{"formula": "WSTe", "sg": "R3m", "xc": "PBE+D3(BJ)", "mean electron mass [m_e]": 0.44}
{"formula": "In2GaP3", "sg": "P1", "xc": "PBE+D4", "mean electron mass [m_e]": 0.07}
{"formula": "TaNb3N4O4", "sg": "Cm", "xc": "PBE", "mean electron mass [m_e]": 1.35}
{"formula": "ScIn₃O₆", "sg": "Cm", "xc": "r²SCAN", "mean electron mass [m_e]": 0.27}
{"formula": "Cd3ZnTe2Se2", "sg": "Amm2", "xc": "PBEsol", "mean electron mass [m_e]": 0.05}
{"formula": "Sc₈AlInN₁₀", "sg": "P2/m", "xc": "LDA", "remark": "doubtful: the gap is so narrow that the bands may be inverted", "mean electron mass [m_e]": 0.31}
{"formula": "YBiI₆", "sg": "R3", "xc": "PBE+D3(BJ)", "mean electron mass [m_e]": 2.01}
{"formula": "SnGeSi₂O₈", "sg": "P1", "xc": "r²SCAN", "mean electron mass [m_e]": 0.67}